Computed values

1. ordered InTe0.5Se0.5 in P-6m2, (11-24) surface: DFT (r2SCAN) surface energy 0.47 J/m²